Simulation summary

| Compound | Space group | Case | Theory | Remark | Result |
|---|---|---|---|---|---|
| thermal ALD of CoAl on Al/Co-terminated CoAl(110) from Co(tmeda)Cl2, then Al(CH3)2Cl, then H2 | - | doses: 10 Pa for 2 s then 100 Pa for 10 s then 100 Pa for 10 s, with 5 s purges, tmeda: tetramethylethylenediamine | a mean-field microkinetic model on RPBE//rev-vdW-DF2 (worse than guessing on published processes) | this model missed its lab check; the model has no sink for the precursor's carbon, so any that stays limits growth; no growth of CoAl, with solid AlN favoured; that may be false, as this functional puts deposition too far uphill | net Al growth per cycle (100 °C) 0.00 atoms/nm²; net Co growth per cycle (100 °C) 0.00 atoms/nm² |
| the gas-phase protolysis Ti(N(CH3)2)3Cp + HI → Ti(N(CH3)2)3I + CpH | - | - | ωB97X-D3(BJ) | - | activation entropy at 298 K and 1 bar (from separated reactants, singlet path) -152.5 J/(mol K); zero-point contribution to the activation enthalpy (from separated reactants, singlet path) 12.7 kJ/mol |
| the reaction MoI4* + SiCl3* → MoI3* + SiCl3I* on Si-terminated Mo5Si3(110) | - | - | rev-vdW-DF2 | this method missed its lab check; only an estimate, as no saddle converged | activation barrier from the separately adsorbed reactants 2.64 eV |
| gaseous MoF5(hmds) | - | name: (bis(trimethylsilyl)amido)pentafluoromolybdenum | ωB97X-D3(BJ) | - | shortest Mo-F distance (center to ligand) 1.848 Å; longest Mo-F distance (center to ligand) 1.879 Å; Mo-N distance 1.858 Å; smallest F-Mo-F angle 85 degrees; largest F-Mo-F angle 176 degrees; smallest F-Mo-N angle 92 degrees |
| t-phase ZrO2 (space group P42/nmc) with 3.12 cation% Ge and 3.12 cation% Ce | - | stress-free, one quasi-random Zr30GeCeO64 cell | r²SCAN+rVV10 | - | mean Bader charge of Ge 2.48 e; mean Bader charge of Zr 2.70 e; mean Bader charge of Ce 2.42 e; mean Bader charge of O -1.34 e |
| clean NiAl(110) surface with an adsorbed Zn_5 cluster | - | lowest flat-lying form | r²SCAN+rVV10 | the flat form isn't level | shortest Zn-Zn distance within the cluster 2.50 Å; shortest distance to a surface Ni atom 2.43 Å; net Bader charge on the cluster 0.00 e; net Hirshfeld spin moment on the cluster 0.0 μB; adhesion energy against the free cluster frozen in this shape (positive if bound) 7.31 eV |
| wurtzite gallium mononitride | - | defect pair of H at an interstitial site and substitutional Mn on the Ga site (H_i–Mn_Ga), net spin 4 μB at charge +1 and 5 μB at charge 0 | r²SCAN | this method missed its lab check | transition level above valence band (+1/0) 0.93 eV; transition level below conduction band (+1/0) 1.44 eV |
| aqueous reaction SiF3(CH=CH2) + HF → CH2(=CH2) + SiF4 | - | undissociated molecules at 1 mol/L in pure water, no explicit solvent | ωB97M-V/SMD//B3LYP-D4 | checked against only a few measurements; the continuum hydrates HF too weakly | Gibbs energy of reaction at 25 °C -103.2 kJ/mol; electronic energy of reaction -100.1 kJ/mol |
| amorphous Ga-Zn-O with Ga:Zn = 5:1 | - | O atom (bonded to 2 Ga and 1 Zn; 3.70 Å from the defect) at an O vacancy holding two H (charge +2; as one H on metal and a hydroxyl; the missing O was bonded to 3 Ga; nearest metals Ga at 1.6 Å, Ga at 2.6 Å, Ga at 3.0 Å, Ga at 3.3 Å and Ga at 3.3 Å) | r²SCAN | such values missed their lab check; a learned potential made the glass | quadrupole coupling C_Q of ¹⁷O 5.15 MHz; field-gradient asymmetry η 0.31 |
| amorphous InGaZnO_x (In/Ga/Zn molar ratio 3/1/2) | - | O atom (neighbours Ga at 1.93 Å (which has 4 O), In at 2.23 Å (5 O), In at 2.24 Å (6 O), In at 2.31 Å (5 O)), defect-free, quenched sample 5, 1 eV broadening, energy scale calibrated to ZnO's measured peak | r²SCAN with a full core hole | such values missed their lab check; a learned potential made the glass | onset of the O K-edge absorption (where the cross-section reaches 0.25 Mb) 532.08 eV; centroid of the O K-edge absorption (over 528 to 548 eV) 538.17 eV; peak energy of the O K-edge absorption (1st of 2 peaks) 533.5 eV; peak energy of the O K-edge absorption (2nd of 2 peaks) 539.0 eV |
| AlN (wurtzite), Mg content 16.7% and Ge content 16.7% of cation sites | - | stress-free, one quasi-random Al32Mg8Ge8N48 cell | r²SCAN+rVV10 | - | mean Bader charge of Mg 1.70 e |
| monolayer SnS in the SnS-type structure | - | at +2% biaxial strain, in a form that is relaxed from a start with the two planes slid opposite ways, and the metals close together between the chalcogens, on the polar form's lattice | LDA | not checked against measurements | energy relative to the polar form 432.64 meV per 4-atom cell |
| one F atom replacing one O atom in a-InGaZnO4 cooled at a rate of 3 K ps⁻¹ | - | at an O site originally bonded to Ga at 1.89 Å, Ga at 1.89 Å, Ga at 1.92 Å | r²SCAN | a learned potential made the glass; not checked against measurements; one site in one model; one of its charges may have a lower form; in a larger cell the conduction band may take its electrons; includes a lasting rearrangement of the glass | transition level below conduction band (+1/-1) -1.01 eV |
| CH3CHI adsorbed on Ru(0001) precovered with 1.3 PhEt per nm² | - | 1.59 nm² cell, PhEt: ethylbenzene | optB88-vdW//rev-vdW-DF2 | the same calculation in rev-vdW-DF2 missed its lab check on clean surfaces; an adsorbed state may be short-lived | formation energy (against CH4(g), HI(g) and H2(g)) 1.92 eV |
| Ni(dmap)2 adsorbed on Ni/Si-terminated NiSi(111) precovered with 7.8 Ni per nm² | - | 1.54 nm² cell, dmap: 1-dimethylamino-2-propoxide | RPBE//rev-vdW-DF2 | the same calculation in rev-vdW-DF2 missed its lab check on clean surfaces; an adsorbed state may be short-lived; the clean surface was searched harder than the layer; it binds differently on the clean surface | change in adsorption energy from the clean surface (positive if weaker) 1.79 eV |
| ZB gallium monoarsenide | - | Fe at an interstitial site (Fe_i), in its lowest form at each charge | HSE | - | relaxation volume (charge +1, Fermi level at the valence band top) 8.9 Å³; relaxation volume (charge +1, Fermi level at the conduction band bottom) 27.7 Å³; slope of the formation energy with tensile biaxial strain in the (001) plane (charge +1, Fermi level at the valence band top) -46 meV/%; slope of the formation energy with tensile strain under uniaxial stress along [110] (charge +1, Fermi level at the valence band top, minimum over orientations) -26 meV/%; slope of the formation energy with tensile strain under uniaxial stress along [110] (charge +1, Fermi level at the valence band top, maximum over orientations) -19 meV/% |
| amorphous InGaZnO_x (In/Ga/Zn molar ratio 5/1/6) | - | O atom (bonded to 2 In and 1 Zn; to 3 In and 1 Zn without the defect; 2.94 Å from the defect) at an O vacancy holding one H (charge +1; as H on metal; the missing O was bonded to 1 In and 2 Zn; nearest metals Zn at 1.9 Å, Zn at 2.0 Å, In at 2.3 Å, Zn at 2.8 Å and Zn at 3.1 Å) | r²SCAN | such values missed their lab check; a learned potential made the glass; includes a lasting rearrangement of the glass | quadrupole coupling C_Q of ¹⁷O 2.40 MHz; field-gradient asymmetry η 0.05 |
| AlN2Ti | I41/amd | Pd_i diffusion, an ordered alloy | r²SCAN | - | Bader charge of Pd (in the lowest state) -0.54 e; magnetic moment of Pd (in the lowest state) 0 μB; relaxation volume (in the lowest state) 26.3 Å³; shortest Pd-N distance (in the lowest state) 1.95 Å; shortest Pd-Al distance (in the lowest state) 2.16 Å; shortest Pd-Ti distance (in the lowest state) 2.39 Å |
| LaCl3 (10-10) | - | reaction La(NMe2)2* + Cl* + HNMe2(g) → La(NMe2)3* + HCl(g) at a top La atom (originally bonded to 8 Cl), 1.96 nm² cell | rev-vdW-DF2//r²SCAN+rVV10 | not checked against measurements; a state may be metastable | reaction energy of the ligand's uptake 1.84 eV |
| BN | F-43m | Mn on B's site, charge 0, spin 2, about D2d symmetry, nucleus: B with 4 N at 1.50 to 1.58 Å, 2.63 Å from the atom with the most spin, mean of 4 alike | PBEsol on HSE06 geometries | the ground state is unsure | isotropic ¹¹B hyperfine coupling a 2.91 MHz; axial ¹¹B hyperfine coupling b (A∥ = a + 2b) 1.23 MHz; quadrupole coupling eQVzz/h of ¹¹B 0.29 MHz; net spin on the atom (in its Voronoi cell) 0.020 electrons |
| C | Fd-3m | Ge on C's site next to Mg on C's site, charge -1, spin 1/2, about Cs symmetry, nucleus: Mg with 9 C at 1.81 to 2.22 Å and 1 Ge at 2.25 Å, part of the defect, 1.81 Å from the atom with the most spin | HSE | - | quadrupole coupling eQVzz/h of ²⁵Mg -17.2 MHz; field-gradient asymmetry η 0.35; net spin on the atom (in its Voronoi cell) 0.022 electrons; net s spin on the atom (in its PAW sphere) -0.002 electrons; net p spin on the atom (in its PAW sphere) 0.009 electrons; net d spin on the atom (in its PAW sphere) 0.017 electrons |
| Al3Hf | I4/mmm | free-standing (112) nanofilm (thickness 1.88 nm), D022 structure, 8 atomic layers | RPBE on rescaled r²SCAN geometries | not checked against measurements | excess energy over the bulk crystal (0 K) 0.162 eV/atom; excess energy per nominal surface area (0 K) 1.40 J/m² |
| HF-mediated Si–O bond scission in the SiO2 model cluster Si(OH)2F-OSi(OH)3 in water | - | no further explicit waters, etchant at 1 mol/L, an alternative to the lowest path found, associative path | LC-ωPBE-D3(BJ)/SMD//B3LYP-D4 | this method missed its lab check | Gibbs energy barrier at 25 °C (largest rise from the reactants or any minimum reached first) 102.5 kJ/mol |
| dissociation of adsorbed AlH into adsorbed Al and H on Ni(111) | - | - | rev-vdW-DF2 | this method puts whole depositions too far uphill | reaction energy (each species adsorbed separately) -0.13 eV |
| cadmium(II) telluride | F-43m | in hydrostatic tension | r²SCAN | - | lowest phonon frequency (over a small supercell's wavevectors without the translations, negative if imaginary, at 8% mean linear strain) 1.13 THz; lowest phonon frequency (over a small supercell's wavevectors without the translations, negative if imaginary, at 10% mean linear strain) 0.80 THz |
| amorphous In-Zn-O with In:Zn = 1:5 | - | O atom (bonded to 4 Zn; 3.01 Å from the defect) at interstitial H (charge -1; as a hydroxyl; nearest metals Zn at 2.3 Å, Zn at 2.5 Å, Zn at 2.5 Å, Zn at 2.5 Å and In at 2.8 Å) | LAK on r²SCAN geometries | such values missed their lab check; a learned potential made the glass; it may ionize in a larger cell; metals trap two of the electrons, and in HSE06 such forms are almost never as stable as charge +1; includes a lasting rearrangement of the glass | quadrupole coupling C_Q of ¹⁷O 2.74 MHz |
| hafnium zirconate | Pc | defect pair of substitutional Si on the Hf site and substitutional Al on the Hf site (Si_Hf–Al_Hf), polar orthorhombic phase, Hf and Zr in alternate (001) planes, charge 0, spin 1/2, about C1 symmetry, nucleus: Zr with 7 O at 2.05 to 2.32 Å, 3.44 Å from the atom with the most spin | HSE | a lower, rearranged state exists; the isotropic part is numerically unsure by about 3 MHz; the isotropic part lacks core polarization | principal ⁹¹Zr hyperfine value (smallest in size) 2.90 MHz; principal ⁹¹Zr hyperfine value (middle in size) 3.75 MHz; principal ⁹¹Zr hyperfine value (largest in size) 4.14 MHz |
| β-Si3N4(0001) with 6.0 NH2/nm² and 6.0 NH/nm² | - | band of the Si-N stretch of NH2 bonded to Hf and Si (the higher in wavenumber of 2 such; 3 modes per cell) at the reacting site after the step N-H* + HfBr4 → N-HfBr3* + HBr, 1.5 nm² cell | r²SCAN+rVV10 | not checked against measurements; the product may have lower forms | infrared intensity (per cell, field normal to the surface) 120 km/mol |
| reaction Rh(CH2CHCHCH2)(Cp)* + O* → Rh(CH2CHCHCH2)* + cyclo[CH(O)CHCHCHCH]* on Rh(211) precovered with 7.9 O per nm² | - | 1.78 nm² cell | r²SCAN+rVV10//rev-vdW-DF2 | the same calculation in rev-vdW-DF2 missed its lab check on clean surfaces' barriers; the surface itself rearranges; the layer rearranges into a higher form than its reference, and a lower one may exist; the clean surface's value is doubtful; only an estimate, as no saddle converged; the slab's lower magnetic state isn't used; the clean surface's cell may differ in width | energy of the transition state less that on the clean surface, both relative to the gas 4.15 eV |
| hydroxylated alpha-phase Al2O3 (0001) with 15.3 × 10¹⁴ bridging OH groups per cm² | - | C atom (in a molecule with no bond to the surface; bonded to 2 H, N and C; one of 4 alike) of intact adsorbed SiH2(NEt2)2, coverage 0.73 per nm² | PBEsol ΔSCF on r²SCAN+rVV10 geometries | its lab check passed, but had no case like this | core-level C 1s binding energy (from the vacuum level of the adsorbate-free surface, calibrated to one measured line) 290.06 eV |
| H2O adsorbed on ethylbenzene-precovered Mo(110) (1.7 PhEt/nm²) | - | 1.75 nm² cell, PhEt: ethylbenzene | rev-vdW-DF2 | the search may have missed a lower arrangement of the layer | net Bader charge on the adsorbate -0.08 e; work function change on adsorption -0.03 eV; highest harmonic wavenumber of the adsorbate 3434 cm-1 |
| In:ZrO2 in the antipolar Pbca phase, 6.25 cation% In, with compensating V_O on 1.56% of O sites | - | clamped to the polar phase's (111) plane at -2% biaxial strain, in its own lowest orientation, one quasi-random Zr30In2O63 cell | HSE06 on r²SCAN+rVV10 geometries | not checked against measurements | calculated band gap (counting any defect levels) 4.86 eV |